Simulation summary

Within r²SCAN, HfAgGa$_2$ intermetallic [P4/mmm, no. 123] is found to have a colour CIELAB (L*) of 79, a colour CIELAB (a*) of -1, a colour CIELAB (b*) of 0.00 and a colour CIELAB (C*) of 1. Within r²SCAN, Ta$_6$NbRu intermetallic [I4/mmm, no. 139] is found to have a colour CIELAB (L*) of 80, a colour CIELAB (a*) of 0.00, a colour CIELAB (b*) of 2 and a colour CIELAB (C*) of 2. Within r²SCAN, Ti$_2$Pd$_9$Cu intermetallic [P4/mmm, no. 123] is found to have a colour CIELAB (L*) of 84, a colour CIELAB (a*) of 1, a colour CIELAB (b*) of 0.00 and a colour CIELAB (C*) of 1. AgCuSe (silver copper selenide) [C2/m, no. 12] was studied in r²SCAN, where its colour CIELAB (L*) equals 63, its colour CIELAB (a*) equals 3, its colour CIELAB (b*) equals -4 and its colour CIELAB (C*) equals 5. Within r²SCAN, Sc$_6$PS$_5$ [C2/m, no. 12] is found to have a colour CIELAB (L*) of 69, a colour CIELAB (a*) of 14, a colour CIELAB (b*) of 60 and a colour CIELAB (C*) of 62. Within r²SCAN, TaNb5Pt2 [P-4m2] is found to have a colour CIELAB (L*) of 85, a colour CIELAB (a*) of -1, a colour CIELAB (b*) of -2 and a colour CIELAB (C*) of 2. ZrSnS$_2$ (zirconium tin sulfide) [P6$_3$/mmc, no. 194] was studied in r²SCAN, where its colour CIELAB (L*) equals 66, its colour CIELAB (a*) equals 9, its colour CIELAB (b*) equals 0.00 and its colour CIELAB (C*) equals 9. LiPd$_4$HgP (lithium palladium mercury phosphide) [P4/mmm, no. 123] was studied in r²SCAN, where its colour CIELAB (L*) equals 80, its colour CIELAB (a*) equals 1, its colour CIELAB (b*) equals 7 and its colour CIELAB (C*) equals 7. Within r²SCAN, Mn$_2$Fe intermetallic [I4/mmm, no. 139] is found to have a colour CIELAB (L*) of 81, a colour CIELAB (a*) of 1, a colour CIELAB (b*) of 3 and a colour CIELAB (C*) of 3. Nb5Ru6Pd [Immm] was studied in r²SCAN, where its colour CIELAB (L*) equals 82, its colour CIELAB (a*) equals 0.00, its colour CIELAB (b*) equals -1 and its colour CIELAB (C*) equals 1. Within r²SCAN, Ta$_5$Ru$_6$Pd intermetallic [Immm, no. 71] is found to have a colour CIELAB (L*) of 80, a colour CIELAB (a*) of -1, a colour CIELAB (b*) of 0.00 and a colour CIELAB (C*) of 1. BaIrSn5 [P4/mmm] was studied in r²SCAN, where its colour CIELAB (L*) equals 81, its colour CIELAB (a*) equals -1, its colour CIELAB (b*) equals 0.00 and its colour CIELAB (C*) equals 1. Ba$_2$Ag$_4$Sb$_3$As [P$\bar{4}$m2, no. 115] was studied in r2SCAN+rVV10, where its colour CIELAB (L*) equals 66, its colour CIELAB (a*) equals -1, its colour CIELAB (b*) equals -8 and its colour CIELAB (C*) equals 8. NbPt2Cu [I4/mmm] was studied in r²SCAN, where its colour CIELAB (L*) equals 78, its colour CIELAB (a*) equals -2, its colour CIELAB (b*) equals -1 and its colour CIELAB (C*) equals 2. Pd6Ag5Sb [Immm] was studied in r²SCAN, where its colour CIELAB (L*) equals 82, its colour CIELAB (a*) equals 0.00, its colour CIELAB (b*) equals 7 and its colour CIELAB (C*) equals 7. Within r²SCAN, Ni$_2$PdCu$_6$ intermetallic [P$\bar{6}$m2, no. 187] is found to have a colour CIELAB (L*) of 84, a colour CIELAB (a*) of 1, a colour CIELAB (b*) of 6 and a colour CIELAB (C*) of 6. TiNbCu [P4/nmm] was studied in r²SCAN, where its colour CIELAB (L*) equals 81, its colour CIELAB (a*) equals 4, its colour CIELAB (b*) equals 2 and its colour CIELAB (C*) equals 4. Within r²SCAN, Ag$_6$Al$_5$ intermetallic [P1, no. 1] is found to have a colour CIELAB (L*) of 90, a colour CIELAB (a*) of 0.00, a colour CIELAB (b*) of 4 and a colour CIELAB (C*) of 4. La2Cu4Ga3Sn [P-4m2] was studied in r²SCAN, where its colour CIELAB (L*) equals 78, its colour CIELAB (a*) equals -1, its colour CIELAB (b*) equals 5 and its colour CIELAB (C*) equals 5. Within r²SCAN, CaHfRh intermetallic [P4/nmm, no. 129] is found to have a colour CIELAB (L*) of 74, a colour CIELAB (a*) of 10, a colour CIELAB (b*) of 8 and a colour CIELAB (C*) of 13. La$_2$Rh$_4$Sb$_3$ (lanthanum rhodium antimonide) [Cmce, no. 64] was studied in r²SCAN, where its colour CIELAB (L*) equals 74, its colour CIELAB (a*) equals 2, its colour CIELAB (b*) equals 4 and its colour CIELAB (C*) equals 4. Within r²SCAN, Ca2Pt7InP3 [I-4m2] is found to have a colour CIELAB (L*) of 78, a colour CIELAB (a*) of 1, a colour CIELAB (b*) of 4 and a colour CIELAB (C*) of 5. Within r²SCAN, Ru$_2$SnSi (ruthenium tin silicide) [P4/mmm, no. 123] is found to have a colour CIELAB (L*) of 76, a colour CIELAB (a*) of -2, a colour CIELAB (b*) of 2 and a colour CIELAB (C*) of 3. Pd$_6$Cu$_2$Si (palladium copper silicide) [P4$_2$/mnm, no. 136] was studied in r²SCAN, where its colour CIELAB (L*) equals 82, its colour CIELAB (a*) equals 0.00, its colour CIELAB (b*) equals 5 and its colour CIELAB (C*) equals 5. Within r²SCAN, CaZn5Ga7 [Imm2] is found to have a colour CIELAB (L*) of 92, a colour CIELAB (a*) of 1, a colour CIELAB (b*) of -1 and a colour CIELAB (C*) of 2. Within r2SCAN+rVV10, BaSnSb [P-6m2] is found to have a colour CIELAB (L*) of 71, a colour CIELAB (a*) of -1, a colour CIELAB (b*) of -4 and a colour CIELAB (C*) of 4. ScMgInGa intermetallic [Pmmm, no. 47] was studied in r²SCAN, where its colour CIELAB (L*) equals 84, its colour CIELAB (a*) equals -2, its colour CIELAB (b*) equals 3 and its colour CIELAB (C*) equals 4. Within r²SCAN, Y$_2$IrZn$_{16}$ intermetallic [R3m, no. 160] is found to have a colour CIELAB (L*) of 80, a colour CIELAB (a*) of 1, a colour CIELAB (b*) of -1 and a colour CIELAB (C*) of 1. Within r2SCAN+rVV10, K$_5$Pb$_2$S$_5$ (potassium lead sulfide) [C2/m, no. 12] is found to have a colour CIELAB (L*) of 52, a colour CIELAB (a*) of -5, a colour CIELAB (b*) of 6 and a colour CIELAB (C*) of 8. BaAu$_2$Zn intermetallic [R$\bar{3}$m, no. 166] was studied in r²SCAN, where its colour CIELAB (L*) equals 81, its colour CIELAB (a*) equals 0.00, its colour CIELAB (b*) equals 6 and its colour CIELAB (C*) equals 6. Ti$_6$IrCu intermetallic [I4/mmm, no. 139] was studied in r²SCAN, where its colour CIELAB (L*) equals 79, its colour CIELAB (a*) equals 2, its colour CIELAB (b*) equals 4 and its colour CIELAB (C*) equals 4. TiNb2C3 [C2/m] was studied in r²SCAN, where its colour CIELAB (L*) equals 66, its colour CIELAB (a*) equals 4, its colour CIELAB (b*) equals -2 and its colour CIELAB (C*) equals 5.